crystal	system	theory	remark	harmonic free energy of adsorption at 10 Pa (200 °C) [eV]	harmonic free energy of adsorption at 10 Pa (300 °C) [eV]	harmonic free energy of adsorption at 10 Pa (400 °C) [eV]
O3 adsorbed on Pt(111)	-	optB88-vdW//rev-vdW-DF2	the same calculation in rev-vdW-DF2 missed its lab check on binding energies	-0.70	-0.45	-0.21
cyclic CH2CH2CH2CH2CHCH adsorbed on the Ru(0001) surface	-	r2SCAN+rVV10//rev-vdW-DF2	the same calculation in rev-vdW-DF2 missed its lab check on binding energies	-0.56	-0.29	-0.03
Co(EtCp)2 adsorbed on Si-terminated CoSi2(111)	-	r2SCAN+rVV10//rev-vdW-DF2	the same calculation in rev-vdW-DF2 missed its lab check on binding energies	-0.37	-0.06	0.25
MoO2Br* on Si-terminated t-MoSi2(112)	-	optB88-vdW//rev-vdW-DF2	the same calculation in rev-vdW-DF2 missed its lab check on binding energies; the surface itself rearranges	-3.34	-3.04	-2.74
vtms adsorbed on Cu(111)	vtms: vinyltrimethylsilane, SiC5H12	r2SCAN+rVV10//rev-vdW-DF2	the same calculation in rev-vdW-DF2 missed its lab check on binding energies	0.40	0.67	0.93
surface-bound CH3CHCH2 on silicon-terminated C54-TiSi2(111)	-	optB88-vdW//rev-vdW-DF2	the same calculation in rev-vdW-DF2 missed its lab check on binding energies	0.62	0.90	1.18
PhEt adsorbed on Mo(110)	PhEt: ethylbenzene	optB88-vdW//rev-vdW-DF2	the same calculation in rev-vdW-DF2 missed its lab check on binding energies	-1.17	-0.88	-0.60
SiF2 adsorbed on Si-terminated PtSi(011) (axes b < a < c)	-	rev-vdW-DF2	this method missed its lab check on binding energies	-0.60	-0.34	-0.09
CH2CCHCCH adspecies on the Al termination of CuAl2(001) (theta phase)	-	r2SCAN+rVV10//rev-vdW-DF2	the same calculation in rev-vdW-DF2 missed its lab check on binding energies	-2.10	-1.77	-1.45
Al(CH3)2Cp adsorbed on Al/Rh-terminated RhAl(110)	-	r2SCAN+rVV10//rev-vdW-DF2	the same calculation in rev-vdW-DF2 missed its lab check on binding energies	-1.23	-0.90	-0.57
AlH3(N(CH3)3) adsorbed on Al-terminated γ-TiAl(110)	-	r2SCAN+rVV10//rev-vdW-DF2	the same calculation in rev-vdW-DF2 missed its lab check on binding energies; the slab's lower magnetic state isn't used	-0.81	-0.53	-0.26
MoOCl2 adsorbed on Mo/N-terminated β-Mo2N(001)	-	RPBE//rev-vdW-DF2	the same calculation in rev-vdW-DF2 missed its lab check on binding energies; some starts fell apart, so it may be short-lived	-1.73	-1.43	-1.13
AlF3(ads) on Al3Ta(110) with Al termination	-	RPBE//rev-vdW-DF2	the same calculation in rev-vdW-DF2 missed its lab check on binding energies	-0.54	-0.28	-0.03
MoOI(ads) on Mo3Si(110) with Si termination	-	r2SCAN+rVV10//rev-vdW-DF2	the same calculation in rev-vdW-DF2 missed its lab check on binding energies	-3.88	-3.58	-3.28
H2O(ads) on Al3Ti(110) with Al termination	-	optB88-vdW//rev-vdW-DF2	the same calculation in rev-vdW-DF2 missed its lab check on binding energies	0.56	0.77	0.98
AlF3 on the Al/Ir-terminated (110) surface of IrAl	-	RPBE//rev-vdW-DF2	the same calculation in rev-vdW-DF2 missed its lab check on binding energies	-0.23	0.03	0.28
adsorbed SiO on Ir(111)	-	optB88-vdW//rev-vdW-DF2	the same calculation in rev-vdW-DF2 missed its lab check on binding energies	-1.67	-1.43	-1.20
RuH2(PF3)4(ads) on RuAl(100) with Al termination	-	rev-vdW-DF2	this method missed its lab check on binding energies; some starts fell apart, so it may be short-lived	0.74	1.02	1.30
adsorbed BH3 on Rh(111)	-	RPBE//rev-vdW-DF2	the same calculation in rev-vdW-DF2 missed its lab check on binding energies	-0.89	-0.64	-0.40
Al(EtCp)(CH3)2 adsorbed on Al/Ni-terminated NiAl(110)	-	rev-vdW-DF2	this method missed its lab check on binding energies	0.26	0.58	0.89
SiBrCl3 adsorbed on Si-terminated ZrSi2(021) (axes c < a < b)	-	optB88-vdW//rev-vdW-DF2	the same calculation in rev-vdW-DF2 missed its lab check on binding energies	0.75	0.99	1.24
SiCl3F on the Ni/Si-terminated (111) surface of NiSi	-	r2SCAN+rVV10//rev-vdW-DF2	the same calculation in rev-vdW-DF2 missed its lab check on binding energies	0.79	1.03	1.26
AlH2(iPr-amd) adsorbed on Co(0001)	iPr-amd: N,N'-diisopropylacetamidinate	r2SCAN+rVV10//rev-vdW-DF2	the same calculation in rev-vdW-DF2 missed its lab check on binding energies	-0.83	-0.51	-0.19
NHNH adsorbed on W(110)	-	RPBE//rev-vdW-DF2	the same calculation in rev-vdW-DF2 missed its lab check on binding energies	-1.63	-1.36	-1.10